Simulation summary

## tetragonal Ti$_{3}$Cu$_{2}$Au (P4mm)
r²SCAN results
EFG tensor eigenvalue V$_{zz}$ for Au: -9.64 ×10²¹ V/m²
gold electric field gradient (EFG) asymmetry parameter: 0.00
Au quadrupolar coupling constant C$_{Q}$ (absolute value): 128 MHz
position of the highest-frequency peak in the gold NQR spectrum: 63.8 MHz

## monoclinic Li$_{4}$YOsO$_{6}$ (C2)
r²SCAN results
EFG tensor eigenvalue V$_{zz}$ for Os: -1.78 ×10²¹ V/m²
osmium electric field gradient (EFG) asymmetry parameter: 0.69
Os quadrupolar coupling constant C$_{Q}$ (absolute value): 37.0 MHz
position of the highest-frequency peak in the osmium NQR spectrum: 19.9 MHz

## Hf4NiPt (I422)
r²SCAN results
EFG tensor eigenvalue V$_{zz}$ for Hf: 16.0 ×10²¹ V/m²
hafnium electric field gradient (EFG) asymmetry parameter: 1
Hf quadrupolar coupling constant C$_{Q}$ (absolute value): 1302 MHz
position of the highest-frequency peak in the hafnium NQR spectrum: 249 MHz

## rhombohedral Pt$_{2}$Ge$_{3}$ (R$\bar{3}$c)
r²SCAN results
EFG tensor eigenvalue V$_{zz}$ for Pt: -5.14 ×10²¹ V/m²
platinum electric field gradient (EFG) asymmetry parameter: 0.00

## tetragonal WPdAu (P4/nmm)
r²SCAN results
EFG tensor eigenvalue V$_{zz}$ for W: -2.90 ×10²¹ V/m²

## monoclinic CsAuI$_{2}$Cl$_{2}$ (P2$_{1}$/c)
r2SCAN+rVV10 results
EFG tensor eigenvalue V$_{zz}$ for Au: 10.1 ×10²¹ V/m²
gold electric field gradient (EFG) asymmetry parameter: 0.49

## orthorhombic Y$_{2}$Fe$_{2}$Rh$_{2}$IrB$_{4}$ (Fmmm)
r²SCAN results
EFG tensor eigenvalue V$_{zz}$ for Ir: 22.5 ×10²¹ V/m²
iridium electric field gradient (EFG) asymmetry parameter: 0.02
Ir quadrupolar coupling constant C$_{Q}$ (absolute value): 443 MHz
position of the highest-frequency peak in the iridium NQR spectrum: 222 MHz

## tetragonal Sc$_{3}$TaIr$_{4}$ (I4/mmm)
r²SCAN results
EFG tensor eigenvalue V$_{zz}$ for Ir: -8.48 ×10²¹ V/m²
iridium electric field gradient (EFG) asymmetry parameter: 0.82
Ir quadrupolar coupling constant C$_{Q}$ (absolute value): 167 MHz
position of the highest-frequency peak in the iridium NQR spectrum: 92.6 MHz

## rhombohedral Y$_{4}$Rh$_{2}$Pt (R$\bar{3}$m)
r²SCAN results
EFG tensor eigenvalue V$_{zz}$ for Pt: -1.04 ×10²¹ V/m²
platinum electric field gradient (EFG) asymmetry parameter: 0.00

## hexagonal YbIr$_{3}$B$_{2}$ (P6/mmm)
r²SCAN results
EFG tensor eigenvalue V$_{zz}$ for Ir: -4.95 ×10²¹ V/m²
iridium electric field gradient (EFG) asymmetry parameter: 0.83
Ir quadrupolar coupling constant C$_{Q}$ (absolute value): 97.7 MHz
position of the highest-frequency peak in the iridium NQR spectrum: 54.1 MHz
EFG tensor eigenvalue V$_{zz}$ for B: 0.13 ×10²¹ V/m²

## orthorhombic Rh$_{5}$Ir (Cmmm)
r²SCAN results
EFG tensor eigenvalue V$_{zz}$ for Ir: 0.55 ×10²¹ V/m²
iridium electric field gradient (EFG) asymmetry parameter: 0.90
Ir quadrupolar coupling constant C$_{Q}$ (absolute value): 10.8 MHz
position of the highest-frequency peak in the iridium NQR spectrum: 6.11 MHz

## rhombohedral La$_{3}$Ir$_{2}$ (R$\bar{3}$)
r²SCAN results
EFG tensor eigenvalue V$_{zz}$ for Ir: -15.9 ×10²¹ V/m²
iridium electric field gradient (EFG) asymmetry parameter: 0.55
Ir quadrupolar coupling constant C$_{Q}$ (absolute value): 315 MHz
position of the highest-frequency peak in the iridium NQR spectrum: 165 MHz

## hexagonal Ba$_{3}$Sr$_{3}$Ag$_{2}$Au (P$\bar{6}$2m)
r²SCAN results
EFG tensor eigenvalue V$_{zz}$ for Au: 2.96 ×10²¹ V/m²
gold electric field gradient (EFG) asymmetry parameter: 0.00

## SrMg2Au4 (I4/mmm)
r²SCAN results
EFG tensor eigenvalue V$_{zz}$ for Au: 15.5 ×10²¹ V/m²
gold electric field gradient (EFG) asymmetry parameter: 0.70
Au quadrupolar coupling constant C$_{Q}$ (absolute value): 205 MHz
position of the highest-frequency peak in the gold NQR spectrum: 110 MHz

## orthorhombic Ca$_{11}$Au$_{4}$In$_{9}$ (Cmmm)
r²SCAN results
EFG tensor eigenvalue V$_{zz}$ for Au: 35.2 ×10²¹ V/m²
gold electric field gradient (EFG) asymmetry parameter: 0.48
Au quadrupolar coupling constant C$_{Q}$ (absolute value): 465 MHz
position of the highest-frequency peak in the gold NQR spectrum: 241 MHz

## trigonal YHfIrO$_{6}$ (P$\bar{3}$1c)
r²SCAN results
EFG tensor eigenvalue V$_{zz}$ for Hf: 12.4 ×10²¹ V/m²
Hf quadrupolar coupling constant C$_{Q}$ (absolute value): 1013 MHz
position of the highest-frequency peak in the hafnium NQR spectrum: 208 MHz

## hexagonal HfIr$_{3}$B$_{4}$ (P6$_{3}$/m)
r²SCAN results
EFG tensor eigenvalue V$_{zz}$ for Ir: 10.8 ×10²¹ V/m²
iridium electric field gradient (EFG) asymmetry parameter: 0.48

## tetragonal Ni$_{2}$PtZn$_{4}$ (I4/mmm)
r²SCAN results
EFG tensor eigenvalue V$_{zz}$ for Pt: 7.46 ×10²¹ V/m²
platinum electric field gradient (EFG) asymmetry parameter: 0.00

## trigonal Cs$_{3}$RbAu$_{6}$S$_{5}$ (P31m)
r2SCAN+rVV10 results
EFG tensor eigenvalue V$_{zz}$ for Au: -54.8 ×10²¹ V/m²
gold electric field gradient (EFG) asymmetry parameter: 0.10
Au quadrupolar coupling constant C$_{Q}$ (absolute value): 724 MHz
position of the highest-frequency peak in the gold NQR spectrum: 363 MHz

## monoclinic AuSb$_{2}$O$_{6}$ (P2$_{1}$/c)
r²SCAN results
EFG tensor eigenvalue V$_{zz}$ for Au: -16.2 ×10²¹ V/m²
gold electric field gradient (EFG) asymmetry parameter: 0.24
Au quadrupolar coupling constant C$_{Q}$ (absolute value): 214 MHz
position of the highest-frequency peak in the gold NQR spectrum: 108 MHz

## orthorhombic Y$_{2}$PtAg (Pmc2$_{1}$)
r²SCAN results
EFG tensor eigenvalue V$_{zz}$ for Pt: -18.7 ×10²¹ V/m²
platinum electric field gradient (EFG) asymmetry parameter: 0.63

## hexagonal Rb$_{3}$AuPo (P6$_{3}$/m)
r2SCAN+rVV10 results
EFG tensor eigenvalue V$_{zz}$ for Au: -47.2 ×10²¹ V/m²
gold electric field gradient (EFG) asymmetry parameter: 0.00

## orthorhombic La$_{4}$Pt$_{2}$In (Pbam)
r²SCAN results
EFG tensor eigenvalue V$_{zz}$ for Pt: -27.3 ×10²¹ V/m²
platinum electric field gradient (EFG) asymmetry parameter: 0.44
indium electric field gradient (EFG) asymmetry parameter: 0.34

## monoclinic Ca$_{8}$Au$_{2}$In (C2/m)
r²SCAN results
EFG tensor eigenvalue V$_{zz}$ for Au: -5.54 ×10²¹ V/m²
gold electric field gradient (EFG) asymmetry parameter: 0.46
Au quadrupolar coupling constant C$_{Q}$ (absolute value): 73.3 MHz
position of the highest-frequency peak in the gold NQR spectrum: 37.9 MHz

## HgZnP2O7 (C2)
r²SCAN results
EFG tensor eigenvalue V$_{zz}$ for Hg: 33.8 ×10²¹ V/m²
mercury electric field gradient (EFG) asymmetry parameter: 0.22
Hg quadrupolar coupling constant C$_{Q}$ (absolute value): 317 MHz
position of the highest-frequency peak in the mercury NQR spectrum: 160 MHz

## C14H8ClCrHgNO3 (P21)
r2SCAN+rVV10 results
EFG tensor eigenvalue V$_{zz}$ for Hg: -71.2 ×10²¹ V/m²
mercury electric field gradient (EFG) asymmetry parameter: 0.48
Hg quadrupolar coupling constant C$_{Q}$ (absolute value): 667 MHz
position of the highest-frequency peak in the mercury NQR spectrum: 346 MHz

## monoclinic La$_{2}$IrPt (P2$_{1}$/m)
r²SCAN results
EFG tensor eigenvalue V$_{zz}$ for Ir: 13.5 ×10²¹ V/m²
iridium electric field gradient (EFG) asymmetry parameter: 0.89
Ir quadrupolar coupling constant C$_{Q}$ (absolute value): 267 MHz
position of the highest-frequency peak in the iridium NQR spectrum: 150 MHz
EFG tensor eigenvalue V$_{zz}$ for Pt: 16.4 ×10²¹ V/m²
platinum electric field gradient (EFG) asymmetry parameter: 0.11

## hexagonal Zr$_{3}$PtAl$_{3}$Ge$_{2}$ (P$\bar{6}$2m)
r²SCAN results
EFG tensor eigenvalue V$_{zz}$ for Pt: -4.22 ×10²¹ V/m²
platinum electric field gradient (EFG) asymmetry parameter: 0.00

## orthorhombic Zr$_{3}$Ir$_{4}$Ge$_{2}$Si$_{2}$ (Immm)
r²SCAN results
EFG tensor eigenvalue V$_{zz}$ for Ir: -12.9 ×10²¹ V/m²
iridium electric field gradient (EFG) asymmetry parameter: 0.18
Ir quadrupolar coupling constant C$_{Q}$ (absolute value): 255 MHz
position of the highest-frequency peak in the iridium NQR spectrum: 128 MHz

## rhombohedral Sc$_{4}$Ir$_{2}$Zn (R$\bar{3}$m)
r²SCAN results
EFG tensor eigenvalue V$_{zz}$ for Ir: 5.59 ×10²¹ V/m²
iridium electric field gradient (EFG) asymmetry parameter: 0.00
Ir quadrupolar coupling constant C$_{Q}$ (absolute value): 110 MHz
position of the highest-frequency peak in the iridium NQR spectrum: 55.1 MHz

## hexagonal Zr$_{3}$NiIrCuAl$_{3}$ (P$\bar{6}$)
r²SCAN results
EFG tensor eigenvalue V$_{zz}$ for Ir: 48.7 ×10²¹ V/m²
iridium electric field gradient (EFG) asymmetry parameter: 0.00
Ir quadrupolar coupling constant C$_{Q}$ (absolute value): 960 MHz
position of the highest-frequency peak in the iridium NQR spectrum: 480 MHz

## orthorhombic Zr$_{2}$IrZn (Amm2)
r²SCAN results
EFG tensor eigenvalue V$_{zz}$ for Ir: 24.1 ×10²¹ V/m²
iridium electric field gradient (EFG) asymmetry parameter: 0.48
Ir quadrupolar coupling constant C$_{Q}$ (absolute value): 476 MHz
position of the highest-frequency peak in the iridium NQR spectrum: 247 MHz